Q: What does harmonic transition-state theory on optB88-vdW//rev-vdW-DF2 give for the reaction Ti(CH3)(NH2)Cl3* + H* → Ti(NH2)Cl3* + CH4* on the N/Ti-terminated TiN(100) surface (remark: the same calculation in rev-vdW-DF2 missed its lab check on barriers)?
A: The log10 of the forward rate constant in s⁻¹ at 200 °C, per site at unit coverages is -2.0, the log10 of the forward rate constant in s⁻¹ at 300 °C, per site at unit coverages is 0.4, the log10 of the forward rate constant in s⁻¹ at 400 °C, per site at unit coverages is 2.2 and the log10 of the backward rate constant in site⁻¹ s⁻¹ at 300 °C and unit coverages is -12.0.

Q: What does rev-vdW-DF2//r2SCAN+rVV10 give for initially bare Ge(100), with buckled dimers (p(2×2)), after adsorbing 1.6 HF per nm² (1.28 nm² cell) (remark: r2SCAN+rVV10 missed its lab check on level shifts)?
A: The modification-induced vacuum level shift, measured against the potential deep inside the slab is 0.58 eV.

Task: estimate the PBEsol on r2SCAN+rVV10 geometries result for the TiC/GaN/TiC stack in short circuit ((0001)-oriented wurtzite film, Ti-terminated (111) electrodes) (8 cation monolayers, single-domain state, abrupt contacts to rs-TiC strained onto the film) (remark: not checked against measurements; a band edge is near the Fermi level in r2SCAN+rVV10, so carriers may spill into the film).
Answer: out-of-plane electric field in the film (negative when opposite to the polarization) 4.4 MV/cm

Q: What does DFT-HSE06 give for V_O near the a-SiO2/a-InGaZnO4 interface (3.1 Å into the amorphous InGaZnO4 from interface 2, total charge +1, reaction: H in the O vacancy → the vacancy + H on a nearby anion) (remark: one path at one site in one model; the products have a lower arrangement; not checked against measurements)?
A: The reverse activation energy is 0.66 eV and the energy change of the reaction (products minus reactants) is 0.35 eV.

Task: estimate the scalar-relativistic ωB97M-V result for a two-atom system of uncharged Ga and Bi in free space (lowest electronic state found, relative to the separated-atom limit) (remark: not checked against measurements).
Answer: interatomic potential at 0.8 Å 570.8 eV, interatomic potential at 0.9 Å 349.7 eV and interatomic potential at 1 Å 215.6 eV

Q: What does DFT-r2SCAN give for an O atom (bonded to 1 In and 2 Ga; 2.58 Å from the defect) at an O vacancy (charge +2; the missing O was bonded to 2 Ga and 1 Zn; nearest metals Zn at 1.6 Å, Ga at 2.4 Å, Ga at 2.7 Å, Zn at 3.5 Å and Ga at 3.5 Å) in a-InGaZnO (In:Ga:Zn = 2:3:1) (remark: such values missed their lab check; a learned potential made the glass)?
A: The oxygen-17 quadrupolar coupling C_Q is 4.58 MHz and the electric-field-gradient (EFG) asymmetry η is 0.44.

Task: estimate the ωB97M-V/SMD//B3LYP-D4 result for peracetic acid oxidation of the Ge–Ge bond of the Ge model cluster Ge(GeH3)F2–GeH3 in water (extra explicit H2O: 3, etchant: 1 mol/L, reaction type: multistep oxidation) (remark: this method missed its lab check).
Answer: reactant-complex free energy at 25 °C, referenced to the free reactants 20.8 kJ/mol, ΔG of the adduct intermediate with respect to the separate reactants at 25 °C 43.8 kJ/mol, Gibbs energy at 25 °C of the 2nd TS (forming bond Ge–O, breaking bonds Ge–Ge and O–O) minus that of the separated reactants 112.6 kJ/mol and G_rel of the product complex (25 °C, reference: infinitely separated reactants) -358.8 kJ/mol

Task: estimate the rev-vdW-DF2 result for breakdown of SiCl(CH3)2 already adsorbed on nickel (111) into SiClCH3* and CH3*.
Answer: r(C···Si) of the scissile bond in the transition structure 2.33 angstrom, ν_imag of the transition state (magnitude, slab frozen) 164 1/cm, net adsorbate charge at the transition state from Bader analysis 0.18 e and ZPVE correction to the forward barrier height -0.05 eV

Q: What does r2SCAN+rVV10 give for polar orthorhombic Hf0.5Zr0.5O2 (space group Pca2_1) with 3.12% of the cations replaced by Sc and 3.12% by Ta (unstressed, disorder represented by a single Hf15Zr15ScTaO64 quasirandom cell)?
A: The effective coordination number of scandium is 6.7, the average bond distance of Sc to its bonded neighbors is 2.161 angstrom, the effective coordination number of hafnium is 6.8, the average bond distance of Hf to its bonded neighbors is 2.132 angstrom, the effective coordination number of zirconium is 6.8 and the average bond distance of Zr to its bonded neighbors is 2.144 angstrom.

Q: What does optB88-vdW//rev-vdW-DF2 give for the reaction CH2C* + O* → CHC* + OH* on the Co(0001) surface (remark: not checked against measurements)?
A: The energy change of the surface reaction, each species adsorbed on its own is 0.19 eV.

Q: What does r2SCAN ΔSCF on r2SCAN+rVV10 geometries give for a surface Mo atom (bonded to 10 Mo, and to N of the adsorbate; 0.1 Å above the adsorbate-free surface's top heavy atom) beside reacted SiMe3(NMe2) (split into C4H12NSi (on Mo) and CH3 (on Mo)) on adsorbate-free Mo (110) facet (θ = 0.89 nm⁻²) (remark: its lab check passed, but had no case like this; other products may be lower)?
A: The Mo 3d5/2 XPS peak position on a Fermi-referenced binding-energy scale calibrated with one measured line is 227.78 eV, the ΔBE(Mo 3d5/2) vs. the substrate peak is -0.12 eV, the initial-state term of ΔE_B(Mo 3d5/2) relative to the substrate line is 0.02 eV and the final-state contribution to the Mo 3d5/2 core-level shift relative to the substrate peak is -0.14 eV.

Task: estimate the DFT-r2SCAN result for monoclinic P21/c HfO2 co-doped with Y (12.5%) and Ta (12.5%) on the cation sublattice (unstressed, disorder represented by a single Hf24Y4Ta4O64 quasirandom cell) (remark: not checked against measurements).
Answer: shortest axis of the pseudocubic unit cell 5.132 angstrom, b_pc (a_pc ≤ b_pc ≤ c_pc) 5.205 angstrom and maximum pseudocubic lattice parameter 5.309 angstrom

Q: What does optB88-vdW//rev-vdW-DF2 give for ZrF4 adsorbed on Si-terminated ZrSi2(021) (axes c < a < b) (remark: the same calculation in rev-vdW-DF2 missed its lab check)?
A: The adsorption energy (negative values indicate binding) is -1.26 eV and the E_form (ref. Zr(s), HF(g), H2(g)) is -7.97 eV.

Q: What does r2SCAN with half a core hole give for an O atom (of a hydroxyl; neighbours Ga at 1.88 Å (which has 4 O), Zn at 2.09 Å (4 O), Zn at 2.12 Å (5 O); H at 0.976 Å; 0.98 Å from the defect) at interstitial H (charge +1; as a hydroxyl; nearest metals Ga at 2.3 Å, Zn at 2.6 Å, Zn at 2.7 Å, Ga at 2.9 Å and In at 3.1 Å) in InGaZnO4 in a low-density amorphous state at 5.53 g/cm³ (spectrum broadened by 1 eV, photon energies calibrated using the experimental ZnO peak) (remark: such values missed their lab check; a learned potential made the glass)?
A: The photon energy at which the O K-edge absorption cross section first reaches 0.25 Mb is 534.97 eV, the center of mass of the O K-edge XAS spectrum between 528 and 548 eV is 540.21 eV and the photon energy hν of the single maximum in the O K-edge photoabsorption cross-section is 539.5 eV.

Q: What does CCSD(T)//ωB97X-D3(BJ) give for the gas-phase ion-pair formation e⁻ + tBuCHO → (CH3)2CCHO⁺ + CH3⁻ + e⁻ (parent molecule: 2,2-dimethylpropanal) (remark: not checked against measurements)?
A: The E_th (thermochemical, 0 K) is 11.44 eV.

Task: estimate the r2SCAN+rVV10 result for the reaction O-SiH(NMe2)2* + N2O → O-Si(NMe2)2(OH)* + N2 (oxidant's insertion; following O-H* + SiH(NMe2)3 → O-SiH(NMe2)2* + HNMe2; the grafted Si is bonded to one O of the surface) on silanol-terminated SiO2(101) in the α-cristobalite structure, α_OH = 4.9 OH/nm² (single silanols only) (in-plane supercell area 1.63 nm²) (remark: not checked against measurements).
Answer: E_ads before reaction (negative = bound) -0.35 eV, net reaction energy including product desorption, from separated reactants to separated products -3.99 eV, reaction energy at the most stable site found, from separated reactants to separated products -4.20 eV, ΔE_rxn from the separated reactants to the adsorbed products, prior to desorption -4.14 eV and energy needed to release the adsorbed product into the gas phase 0.16 eV

Task: estimate the RPBE on rescaled r2SCAN geometries result for a suspended (111)-oriented film, 0.62 nm in thickness, of cubic NiSi2 in Fm-3m (6-atomic-layer slab, Si-terminated on both sides, unrelaxed spacing of 0.78 Å to the subsurface Ni layer, ordered H adlayer of 8 atoms/nm² on the top surface) (remark: this method missed its lab check on elements' work functions).
Answer: average work function of the top and bottom surfaces 4.87 eV

Task: estimate the B2GP-PLYP-D3(BJ)//ωB97X-D3(BJ) result for dissociative electron attachment to gas-phase CH3CF2CH3 yielding H⁻ and CH3CF2CH2 (parent molecule: 2,2-difluoropropane) (remark: not checked against measurements).
Answer: E_th (thermochemical, 0 K) 3.85 eV

Task: estimate the DFT-r2SCAN result for cubic Al2Pt in Fm-3m (CaF2-type, under pure shear stress on (001) along [100]).
Answer: separation of the neighboring aluminum atoms pulled apart most when sheared to 0% strain 2.949 angstrom, separation of the neighboring aluminum atoms pulled apart most when sheared to 1.4% strain 2.975 angstrom, separation of the neighboring aluminum atoms pulled apart most when sheared to 3.5% strain 3.021 angstrom, separation of the neighboring aluminum atoms pulled apart most when sheared to 7% strain 3.128 angstrom and separation of the neighboring aluminum atoms pulled apart most when sheared to 8.8% strain 3.192 angstrom

Task: estimate the harmonic transition-state theory on r2SCAN+rVV10//rev-vdW-DF2 result for the reaction O2* → 2 O* on Ir(111) precovered with 5.8 O per nm² (1.03 nm² cell) (remark: the same calculation in rev-vdW-DF2 missed its lab check on clean surfaces' barriers; any barrier to entering the layer is left out).
Answer: log10 of the probability of reaction per impinging gas molecule at 300 °C, provided the layer does not block it 0.0

Q: What does G0W0 from r2SCAN + r2SCAN relaxation energies give for a Ni_i center in cuprite (Cu2O) (remark: a lower state may be missing; spin-orbit coupling matters here, and is left out; less sure for a partly filled d or f shell; not converged with the cell's size; not checked against measurements)?
A: The (+/0) charge transition level above the VBM is 0.57 eV.

Task: estimate the r2SCAN+rVV10 result for an inhibitor layer of pyridine (bound by pyridine → pyridine*) on non-crystalline HfO2 with 6.7 surface OH groups per square nanometer (in-plane cell area 1.19 nm²) (remark: this method missed its lab check on layers' densities and losses; one more molecule would fit; one patch of a glass that a learned potential made; this layer may not form).
Answer: reaction energy per added molecule from 0.8 to 1.7 per nm² -0.91 eV and reaction energy per added molecule from 1.7 to 2.5 per nm² -0.67 eV

Q: What does HSE06 on r2SCAN geometries give for an O atom (bonded to 3 In at 2.05 to 2.14 Å) in amorphous In-Ga mixed oxide with a molar In-to-Ga ratio of 2:1 (undefected host, quenched structure no. 2) (remark: such values missed their lab check; a learned potential made the glass)?
A: The oxygen-17 quadrupolar coupling C_Q is 2.43 MHz.

Q: What does optB88-vdW//r2SCAN+rVV10 give for trimethylaluminium adsorbed on a full inhibitor layer of acetic acid (bound by AcOH → C2H3O2* + ½ H2; 7.6 per nm²) on bare Ru(0001) (1.57 nm² cell) (remark: not checked against measurements; the inhibitors move aside, over an unknown barrier)?
A: The adsorption energy for molecular (undissociated) adsorption, negative if favorable is -0.77 eV.